Compound  Case  Functional  Product Ge-O bond length (new bond) [Å]  Product Ge-H bond length (new bond) [Å]
Ge(111), with one H on each top Ge atom  etch step (*Ge)3Ge(OH) + H2O(g) + H2O(g) → (*Ge)2Ge(OH)2 + *GeH + H2O(g) (H2O breaking the Ge-Ge back bond, with a second H2O as the proton's relay), 1.25 nm² cell  r²SCAN+rVV10  1.80  1.54